Computed values

Compound	Space group	Case	Functional	Remark	Result
the gas-phase oxidative addition RhCp + H2 → RhH2Cp	-	-	ωB97X-D3(BJ)	-	H–H distance of the broken bond in the product 1.82 angstrom; Mayer bond order of the broken H–H bond in the product 0.05; new Rh–H bond length in the product 1.55 angstrom; Mayer bond order of the product's new rhodium–hydrogen bond 0.88; Rh Hirshfeld charge (product) 0.25 e
monoclinic HfO2	P21/c	Mg on Hf's site, charge -1, spin 1/2, about C1 symmetry, nucleus: O with 2 Hf at 2.16 to 2.23 Å and 1 Mg at 2.17 Å, with the most spin	r²SCAN on HSE06 geometries	this charge is never the stable one; in a test radical the isotropic part was over 25% off the all-electron value	¹⁷O A_iso -89.2 MHz; ¹⁷O dipolar hyperfine coupling T (A∥ = a_iso + 2T) -115 MHz
a-InGaZnO4 obtained at a quenching rate of 270 K ps⁻¹	-	In atom (bonded to 6 O; 3.76 Å from the defect) (the higher in shift of 2 such) at an O vacancy holding one H (charge +1; as H on metal; the missing O was bonded to 1 In and 3 Zn; nearest metals Zn at 1.9 Å, Zn at 2.3 Å, In at 2.6 Å, Zn at 2.9 Å and Ga at 3.2 Å)	r2SCAN meta-GGA	not checked against measurements; a learned potential made the glass; includes a lasting rearrangement of the glass; without the cell's charged background, about 0.2 eV higher per unit of positive charge; with the core hole its sign may differ	ΔE_B(In 1s, initial state) with respect to the pristine-film In average -0.09 eV; In 1s BE shift (initial state only, same atom, defective minus pristine) 0.24 eV
bare NiAl(110)	-	C atom (bonded to 2 H, C and Ga; C-C 1.52 Å, C-Ga 1.99 Å) of intact adsorbed GaEt3, coverage 1.08 per nm²	RPBE ΔSCF on r²SCAN+rVV10 geometries	its lab check passed, but had no case like this; at best metastable, as a reacted form is lower	C 1s binding energy (referenced to the Fermi level, calibrated to one measured line) 283.57 eV
YCuSi	P63/mmc	r2SCAN structure	LAK	-	ballistic conductance per unit area across the (0001) plane 0.196 ×10¹⁵ S/m²; ballistic conductance per unit area across the (10-10) plane 0.288 ×10¹⁵ S/m²; ballistic conductance per unit area across the (11-20) plane 0.292 ×10¹⁵ S/m²; ballistic conductance per unit area across the (10-11) plane 0.275 ×10¹⁵ S/m²
alpha-quartz O2Si	-	N-Al pair (NO–AlSi), charge 0, spin 1, about C1 symmetry, nucleus: Al with 3 O at 1.69 to 1.70 Å and 1 N at 1.93 Å, part of the defect, 1.93 Å from the atom with the most spin	r²SCAN on HSE06 geometries	the isotropic part lacks core polarization	²⁷Al Fermi contact coupling A_iso -18.6 MHz; ²⁷Al anisotropic hyperfine constant b (A∥ = a + 2b) 0.89 MHz
ordered Hf0.5Zr0.5O2	Pc, #7	O-H pair (O_i–H_i), polar orthorhombic phase, Hf and Zr in alternate (001) planes, charge 0, spin 1/2, about C1 symmetry, nucleus: O with 2 O at 2.05 to 2.30 Å, 2 Hf at 2.08 to 2.13 Å and 1 Zr at 2.23 Å, part of the defect and with the most spin	HSE06 hybrid DFT	this charge is never the stable one	¹⁷O A_iso -54.9 MHz; ¹⁷O dipolar hyperfine coupling T (A∥ = a_iso + 2T) -91.3 MHz; ¹⁷O quadrupolar coupling constant C_Q -8.39 MHz; asymmetry of the EFG tensor 0.11; site spin magnetisation (Voronoi-cell integration) 0.561 electrons; s-orbital spin population in the atom's PAW sphere 0.011 electrons
gas-phase dissociative electron attachment e⁻ + TaCl5(SMe2) → TaCl4(SMe2) + Cl⁻	-	-	ωB97M-V//ωB97X-D3(BJ)	not checked against measurements	thermodynamic threshold energy at 0 K -0.08 eV
bare Cu(111) surface	-	surface Cu atom (bonded to 9 Cu, and to Br and Sn of the adsorbate; level with the adsorbate-free surface's top heavy atom; one of 2 alike) beside reacted SnBr4 (split into Br2Sn (on Cu) and 2 × Br (on Cu)), coverage 1.14 × 10¹⁴ cm⁻²	r²SCAN+rVV10	other products may be lower	min. Cu-Cu bond distance 2.49 angstrom; longest Cu–Cu bond 2.55 angstrom; distance from surface Cu to the bonded Br atom of the adsorbate 2.67 angstrom; distance from surface Cu to the bonded Sn atom of the adsorbate 2.90 angstrom
(Mg, O)-codoped Al0.67Sc0.33N in the layered hexagonal structure (buckling fixed at zero, 8.33% cation and 8.33% anion substitution, respectively)	-	fully relaxed, single Al28Sc16Mg4N44O4 SQS	r²SCAN+rVV10	-	effective coordination number of Al 4.5; mean interatomic distance from Al to its bonded neighbors 1.973 angstrom; effective coordination number of Sc 4.8; mean interatomic distance from Sc to its bonded neighbors 2.102 angstrom; effective coordination number of Mg 4.8; mean interatomic distance from Mg to its bonded neighbors 2.097 angstrom
(10-10)-oriented AlN whose outermost Al atoms each carry one NH2 and whose outermost N atoms each carry one H	-	C atom (in C2H6Al; bonded to 3 H and Al; one of 2 alike) of the adsorbed product of the step N-H* + AlMe3 → N-AlMe2* + CH4, coverage 1.08 × 10¹⁴ cm⁻²	r²SCAN ΔSCF on r²SCAN+rVV10 geometries	not checked against measurements; the product may have lower forms	chemical shift of the carbon 1s binding energy relative to carbon bound to 3 H and Al in vapour-phase trimethylaluminium -1.71 eV; initial-state contribution to the C 1s core-level shift relative to C bonded to 3 H and Al in gas-phase AlMe3 -0.41 eV; final-state (screening) part of the C 1s shift (relative to C bonded to 3 H and Al in gaseous AlMe3) -1.30 eV
Ti2N	P42/mnm	Ru migration by the vacancy mechanism, on Ti's site, paired with a vacancy of Ti	optB86b-vdW on r²SCAN geometries	not checked against measurements; activation energies built on it missed their lab check	3D migration barrier 2.72 eV; highest transition-state energy among the impurity hops, referenced to the ground-state impurity–vacancy complex 2.72 eV
antipolar orthorhombic (Pbca) Hf0.5Zr0.5O2 with Ga on 6.25% of the cation sites and Ta on 6.25% of the cation sites	-	stress-free, one quasi-random Hf14Zr14Ga2Ta2O64 cell	HSE06 on r²SCAN+rVV10 geometries	not checked against measurements	calculated electronic band gap (counting any defect levels) 5.30 eV
Ge(100)-(2×1), with one OH and one H on each dimer, and every OH on the same side of the row	-	band of the Hf-N stretch of N bonded to two C and Hf (mixed with the rock of CH3 bonded to N; 2 modes per cell) at the reacting site after the step O-H* + Hf(NMe2)4 → O-Hf(NMe2)3* + HNMe2, 1.3 nm² cell	DFT (PBEsol)	the product may have lower forms	mean internuclear distance r of the bonds taking part in the stretch 2.048 angstrom
CsCl-type RuSi(110) slab with one S-for-Si substitution 2.1 Å below its Ru/Si-terminated surface	-	-	RPBE on rescaled rev-vdW-DF2 geometries	the same calculation in rev-vdW-DF2 missed its lab check on pure metals	incorporation energy of S in place of Si (vs. gaseous H2S less H2 for S, crystalline Si for the removed atom) 2.35 eV; energy change on moving the impurity to this site from an equivalent site 4.2 Å below the surface -0.21 eV
gas-phase reaction SnH3(iPr) → SnH3 + iPr	-	-	a collision-limit estimate on ωB97M-V//PBE0-D3(BJ)	not checked against measurements	log10 of an upper bound on the high-pressure rate constant in s⁻¹ at 200 °C -9.0; log10 of an upper bound on the high-pressure rate constant in s⁻¹ at 300 °C -4.2; log10 of an upper bound on the high-pressure rate constant in s⁻¹ at 400 °C -0.8